Computed values

SnPbCs2I6 [P4/m] (biaxially strained by -3.6% in the (001) plane) was studied in PET-OMat-S (machine-learned potential), where its energy relative to the unstrained structure equals 12.37 meV/atom and its mean in-plane stress (negative in compression) equals -1.213 GPa.

Within PBEsol, YAlO3 [R-3] (+1.5% biaxial strain in the (0001) plane) is found to have an energy relative to the unstrained structure of 5.603 meV/atom and a mean in-plane stress (negative in compression) of 5.524 GPa.

Within MACE-MPA-0 (machine-learned potential), ordered BaZr0.5Ti0.5O3 [Pmm2] (biaxially strained by +0.5% in the (010) plane) is found to have an energy relative to the unstrained structure of 0.528 meV/atom and a mean in-plane stress (negative in compression) of 1.153 GPa.

A two-dimensional crystal of BO2N (+1% in-plane uniaxial strain perpendicular to the shortest lattice vector, other dimensions fixed) was studied in PBEsol, where its energy relative to the unstrained structure equals 0.454 meV/atom and its σ2D (uniaxial, tensile positive) equals 1.323 N/m.

GaIn2As2Sb [P-3m1] (biaxially strained by -1.6% in the (0001) plane) was studied in PBE (remark: doubtful), where its energy relative to the unstrained structure equals 2.480 meV/atom.

A two-dimensional crystal of C (in-plane strain: -1%, biaxial) was studied in r2SCAN, where its energy relative to the unstrained structure equals 7.385 meV/atom and its avg. in-plane σ2D (tension > 0) equals -4.509 N/m.

BAlSb2 [P-4m2] (under uniaxial strain of +2.4% in the [110] direction, other dimensions fixed) was studied in PBE, where its energy relative to the unstrained structure equals 4.192 meV/atom and its σ_uniaxial (tensile > 0) equals 2.352 GPa.

AlNa3CSe [Ima2] (biaxially strained by -2% in the (001) plane) was studied in PBEsol, where its energy relative to the unstrained structure equals 3.524 meV/atom and its mean in-plane stress (negative in compression) equals -1.351 GPa.

Within PET-OMat-S+D3(BJ) (machine-learned potential), Sc4InN5 [I4/mmm] (+1% uniaxial strain along [110]) is found to have an energy relative to the unstrained structure of 1.146 meV/atom and a σ_uniaxial (tensile > 0) of 3.129 GPa.

In2AuAg5 [C222] ([010] axis strained uniaxially by +1.6%) was studied in LDA (remark: doubtful), where its energy relative to the unstrained structure equals 0.959 meV/atom.

Within PET-OMat-S (machine-learned potential), TlMo3Te3 [P6_3/m] ([11-20] axis strained uniaxially by -1.5%) is found to have an energy relative to the unstrained structure of 0.551 meV/atom and a σ_uniaxial (tensile > 0) of -0.459 GPa.

Within LDA, AlIn2As2Sb [Imm2] ([001] axis strained uniaxially by -1.2%) is found to have an energy relative to the unstrained structure of 0.703 meV/atom and a σ_uniaxial (tensile > 0) of -0.604 GPa.

Within PET-OMat-S (machine-learned potential), TaNb5As3P3 [Cm] (+3.6% shear strain between [010] and [001]) is found to have an energy relative to the unstrained structure of 11.26 meV/atom and a shear stress of 5.902 GPa.

Within MACE-MPA-0 (machine-learned potential), ordered PbS0.8Se0.2 [R-3m] ([1-100] axis strained uniaxially by +1.6%) is found to have an energy relative to the unstrained structure of 1.101 meV/atom and a σ_uniaxial (tensile > 0) of 0.802 GPa.

Within SevenNet-l3i5 (machine-learned potential), HfRe2 [P63/mmc] (+0.75% biaxial strain in the (0001) plane) is found to have an energy relative to the unstrained structure of 0.754 meV/atom and a mean in-plane stress (negative in compression) of 0.906 GPa.

ordered In1.5Al0.5O3 [R3] (+2.4% equibiaxial strain in (10-10), other strain components zero) was studied in MACE-MPA-0 (machine-learned potential), where its energy relative to the unstrained structure equals 14.62 meV/atom and its mean in-plane stress (negative in compression) equals 7.749 GPa.

SnPbSi2Ge4 [I-4] (+2% biaxial strain in the (001) plane) was studied in GFN1-xTB (tight binding), where its energy relative to the unstrained structure equals 5.559 meV/atom and its mean in-plane stress (negative in compression) equals 1.668 GPa.

Within PET-OMat-S (machine-learned potential), Al2In4As3Sb3 [P3m1] ([11-20] axis strained uniaxially by -0.8%) is found to have an energy relative to the unstrained structure of 0.432 meV/atom and a σ_uniaxial (tensile > 0) of -0.538 GPa.

Within PET-MAD-S 1.6 (machine-learned potential), SiCO4 [P2_1] (biaxially strained by +1.6% in the (010) plane) is found to have an energy relative to the unstrained structure of 2.917 meV/atom and a mean in-plane stress (negative in compression) of 2.696 GPa.

Within CHGNet 0.3.0 (machine-learned potential), Mn6O [P-31m] (+1.5% uniaxial strain along [0001], other dimensions held) (remark: doubtful: it relaxed to a cell whose proportions differ from the given one's by over 8%) is found to have an energy relative to the unstrained structure of 2.464 meV/atom and a σ_uniaxial (tensile > 0) of 4.796 GPa.

Nb3SnPb2O9 [P4/mmm] (+4.5% [001]/[100] shear strain) was studied in PET-MAD-S 1.6 (machine-learned potential), where its energy relative to the unstrained structure equals 3.894 meV/atom and its shear stress equals 2.001 GPa.

wurtzite MgSe (biaxially strained by +3% in the (11-20) plane) was studied in PBEsol, where its energy relative to the unstrained structure equals 9.466 meV/atom and its mean in-plane stress (negative in compression) equals 2.076 GPa.

Within SevenNet-0 (machine-learned potential), InAg5AsO6 [P312] (biaxially strained by +1% in the (0001) plane) is found to have an energy relative to the unstrained structure of 1.562 meV/atom and a mean in-plane stress (negative in compression) of 1.743 GPa.

ordered In0.5Al0.5P0.5As0.5 [Pm] ([010] axis strained uniaxially by -1.5%) was studied in PET-OMAD-S+D3(BJ) (machine-learned potential), where its energy relative to the unstrained structure equals 1.489 meV/atom and its σ_uniaxial (tensile > 0) equals -1.342 GPa.